Computed values

| crystal | space group | method | result |
|---|---|---|---|
| Ba2Mg2Al15 | R-3m | r²SCAN | electrons outside the atoms per formula unit 0.04 |
| Ba3CuAu3 | Imm2, orthorhombic | r²SCAN | plasma frequency 3.19 eV; rms Fermi velocity 4.31 ×10⁵ m/s; resistivity times mean free path 23.8 ×10⁻¹⁶ Ω m²; lowest plasma frequency 2.88 eV; highest plasma frequency 3.73 eV; resistivity times mean free path along best axis 19.7 ×10⁻¹⁶ Ω m² |
| NdAgAs2 | P4/nmm, tetragonal | r²SCAN | mean interband ε2 from 800 to 2500 nm 12 |
| Mg5Sn2Si2 | Cmce, orthorhombic | r²SCAN | plasma frequency 4.42 eV; rms Fermi velocity 9.62 ×10⁵ m/s; resistivity times mean free path 26.0 ×10⁻¹⁶ Ω m²; lowest plasma frequency 0.88 eV; highest plasma frequency 5.62 eV; resistivity times mean free path along best axis 16.8 ×10⁻¹⁶ Ω m² |